DFT results

SCAN gives NiIr2Si6 in Immm, no. 71 (remark: doubtful: it includes the strain energy of another functional's geometry) a formation enthalpy of -0.55 eV per atom.